- rubidium copper carbide (Rb3CuC4) (space group I-4m2): DD-r2SCANH with spin-orbit coupling calculated energy band gap 5.08 eV
- gadolinium gold silicide (GdAu4Si2) (space group Cmmm): PBE formation energy from the elements -0.47 eV/atom
- WMoC (space group Pca21): r2SCAN calculated energy band gap 0.00 eV
- copper zinc beryllium selenide (CuZnBeSe3) (space group Cc): r2SCAN magnetic moment per atom 0.00 μ_B/atom
- CaC4 (space group R-3m): r2SCAN+rVV10 formation energy from the elements -0.07 eV/atom
- intermetallic Li2PdPb (space group F-43m): r2SCAN crystallographic density Dx 8.02 g/cc, cohesive energy Ec 2.98 eV/atom, total DOS at the Fermi energy 0.33 per eV per atom
- LaPtAu (space group P4/nmm): r2SCAN+rVV10 rigidity modulus 33.7 GPa, Young's modulus E 91.5 GPa
- rubidium cobalt oxide (RbCoO2) (space group P4/nmm): r2SCAN+rVV10 bulk modulus K 74 GPa
- titanium azide trichloride (space group P-1): r2SCAN+rVV10 volume per atom 19.7 Å³ per atom
- LaCuTc2O6 (space group R32): r2SCAN magnetic moment per atom 0.00 μ_B/atom
- La2EuO3I3 (space group Pmmn): r2SCAN calculated smallest direct gap 0.10 eV
- CrB-type YCo: r2SCAN formation energy from the elements -0.10 eV/atom
- lanthanum copper fluoride (LaCuF6) (space group R-3m): r2SCAN bulk modulus K 115 GPa
- zirconium lead oxide (Zr5Pb3O) (space group P6_3/mcm): PBEsol volume per atom 20.0 Å³ per atom
- Si2O3(OH)2·2H2O (space group Fdd2): DD-r2SCANH DD-r²SCANH Eg(min. direct) − Eg(fundamental) 0.00 eV
- Cs4MnPF3 (space group P4/nmm): r2SCAN crystallographic density Dx 4.53 g/cc, energy relative to competing phases 5 meV/atom, cohesive energy Ec 3.45 eV/atom
- sodium manganese oxide (Na2Mn2O5) (space group P-1): a learned potential, which relaxed it where DFT didn't volume after relaxation with a machine-learning potential only 10.56 Å³ per atom, ML-potential formation energy at its own relaxed geometry -1.848 eV/atom, ML-predicted energy above hull at the ML-relaxed geometry 95 meV/atom
- gadolinium rhodium antimonide (GdRhSb) (space group Pnma): r2SCAN bulk modulus K 116 GPa
- Ca2Lu2O5 (space group C2/m): HSE06 calculated smallest direct gap 5.68 eV
- BiSn2Se2I3 (space group C2/m): r2SCAN+rVV10 volume per atom 34.3 Å³ per atom
- MoS2Cl3 (space group P-1): PBE volume per atom 27.9 Å³ per atom
- titanium iron antimonide (Ti2Fe3Sb2) (space group R3m), no spin: r2SCAN+rVV10 crystallographic density Dx 8.23 g/cc, cohesive energy Ec 4.56 eV/atom
- Gd4O3N2 (space group Cm): PBE crystallographic density Dx 7.86 g/cc, energy relative to competing phases 68 meV/atom, cohesive energy Ec 6.40 eV/atom
- KLaN2H2 (space group I4/mcm): HSE06 magnetic moment per atom 0.00 μ_B/atom